the bcc Mo(110) / Ca-terminated CrB-type CaSi(010) junction, listed from the bottom up, matched at 15:6 surface cells, strained by up to 0.5%, each crystal's close-packed rows turned from the last one's by 19° by DFT (r2SCAN) (remark: an idealized interface; a layer is distorted or partly rebuilt; a lower structure may exist) => Mo–CaSi interlayer spacing (Mo bottom, CaSi top) 2.44 Å